Calculated properties

Calculations on the S(N) defect (next to 5 Hf and 1 Zr) in orthorhombic Hf5ZrC3N3 (Amm2, orthorhombic) (x_S = 16.7%) with rMS-RPBEl yield a N(E) within ~0.4 eV of EF of 0.220 states/eV per atom.
With LDA, we obtain for the neutral V(Zn) defect in monoclinic Y6RhZn (C2/m, monoclinic) (supercell size: 32 atoms) a N(E) within ~0.4 eV of EF of 1.309 states/eV per atom.
With r²SCAN, we obtain for orthorhombic MgIn2AlSn2 (Ibam, orthorhombic) a formation enthalpy of 0.02 eV atom⁻¹.
Calculations on the Bi(Ge) defect in tetragonal Y4SiGeS2 (I-4m2, tetragonal) (1 in every 4 substituted) with r²SCAN+SOC yield a N(E) within ~0.4 eV of EF of 0.159 states/eV per atom.
Calculations on Mg4Rh5Zn (P4/mmm) with rMS-RPBEl yield a N(E) within ~0.4 eV of EF of 0.685 states/eV per atom.
Calculations on the (100) surface of CoMnS3 (P21/m) (17.0 Å film) with GGA-PBEsol yield a calculated bandgap energy of 0.00 eV.
With r²SCAN+rVV10, we obtain for tetragonal Ti12Cu3Ni (I4/mmm, tetragonal) a formation enthalpy of -0.09 eV atom⁻¹.
Calculations on the Br(Cl) defect in cubic CsVCl6 (F-43m, cubic) (1 in every 24 substituted) with revM06 yield a calculated largest spacing between adjacent energy levels near the Fermi level of 3.577 eV and a calculated electronic gap between occupied and empty levels of 3.577 eV.
Calculations on the neutral V(Lu) defect (5-fold site) in monoclinic Lu4B3C4 (P2/m, monoclinic) (44 atoms per supercell, pure elements as reference) with PET-OMAD-S (machine-learned potential) yield a formation energy of 5.45 eV.
Calculations on the Tl(Al) defect in orthorhombic Ni4AlGe (Pmc21, orthorhombic) (1 in every 4 substituted) with r²SCAN yield a unit cell dimension a of 3.804 Å, a length of lattice vector b of 7.367 Å, a unit cell dimension c of 5.030 Å, a doped-site bond distance d_avg, averaged over the 10 nearest neighbours of 2.595 Å and a relative change in volume per atom of 3.686 %.
With r²SCAN, we obtain for the (10-10) face of hexagonal NbCo (P63/mmc, hexagonal) (film 8.6 angstroms in thickness) a WF of 4.36 eV.
Calculations on the As(P) defect in a sheet of AgP2F12 (1 in every 6 substituted) with MS-PBEl (remark: doubtful: it includes the strain energy of another functional's geometry) yield an energy of substitution of 2.78 eV.
With PBEsol+D3, we obtain for K substituting for Na in NaBH3 (P-1) (1 in 12) (remark: doubtful: it includes the strain energy of another functional's geometry) an energy of substitution of -0.19 eV.
With r²SCAN, we obtain for tetragonal Pd2CuAl (I4/mmm, tetragonal) a formation enthalpy of -0.65 eV atom⁻¹.
With rVV10, we obtain for a freestanding sheet of monoclinic Mn2SnS6 (C2/m, monoclinic) (1 monolayer) a conduction band minimum below the vacuum level of 5.99 eV.
With HISS, we obtain for the (110) face of tetragonal Y5RhAu4 (P4/mmm, tetragonal) (film 7.5 angstroms in thickness) a calculated bandgap energy of 0.00 eV.